CaSrSi2F12 (#166), gap: G0W0, wavelength: 157, thickness: 500
functional: r2SCAN with independent particles and G0W0's gap, at 157 nm
refractive index at 157 nm, if that lies below the direct gap: 1.45
birefringence at 157 nm, if that lies below the direct gap: 0.021